At the r2SCAN+rVV10 level, SrSe3 in Pc, monoclinic shows a volume of 28.2 Å³ per atom.

At the HSE level, Cd3Te2S in Cc, monoclinic shows a volume of 31.7 Å³ per atom.

According to r2SCAN+rVV10, CuInGeS4 in I-4 has a volume of 21.9 Å³ per atom.

At the HSE level, monoclinic Cu2GeS3 in Cc, monoclinic shows a volume of 18.6 Å³ per atom.

According to r²SCAN, Sc4GeTe3 in C2/m, monoclinic has a volume of 24.5 Å³ per atom.

At the r²SCAN level, Mn3Ta5 in P4/mmm, tetragonal shows a volume of 15.1 Å³ per atom.

According to r2SCAN+U, Ni3O2(BO3) in Pbam has a volume of 9.1 Å³ per atom.

According to HSE, Ga2Sr2O5 in Pbca, orthorhombic has a volume of 14.4 Å³ per atom.

At the optB86b-vdW level, Ge2Te3 in R-3m, rhombohedral shows a volume of 27.1 Å³ per atom.

According to r2SCAN+rVV10, Zn2TaN3 in Cmc21 has a volume of 12.5 Å³ per atom.

According to r2SCAN+rVV10, Mg2ZnTe3 in Cmc21 has a volume of 31.6 Å³ per atom.

According to r2SCAN+rVV10, GaLiTeS in Pna21, orthorhombic has a volume of 24.2 Å³ per atom.

At the r2SCAN+U level, GaCrB2O6 in R-3, rhombohedral shows a volume of 8.6 Å³ per atom.

According to r²SCAN, Ga3Co2Sr in P6/mmm, hexagonal has a volume of 16.9 Å³ per atom.

At the HSE level, ZnSb4O9 in P2/c shows a volume of 13.2 Å³ per atom.

According to r²SCAN, Cd2PtCa in Pnma, orthorhombic has a volume of 22.4 Å³ per atom.